DFT results

- supported Co_6 cluster on bare c-TaN(100) with a distorted substrate, most stable structure located, not reacted with the substrate: RPBE (remark: the same calculation in r2SCAN+rVV10 missed its lab check; the intact adatom is only metastable; a soft, vacancy-free slab, unlike the real crystal) energy released per atom when isolated adatoms aggregate into the cluster (positive if exothermic) 0.79 eV, ΔE for detaching one adatom to infinite separation on the surface 1.10 eV
- cubic InAs [#216], under uniaxial tension along [221], all other stress components relaxed: DFT (PBEsol) true tensile stress σ at ε = 1% 0.79 GPa, true tensile stress σ at ε = 2.5% 1.95 GPa, true tensile stress σ at ε = 5% 3.76 GPa, true tensile stress σ at ε = 7.5% 5.39 GPa, true tensile stress σ at ε = 10% 6.77 GPa, true tensile stress σ at ε = 12.5% 7.87 GPa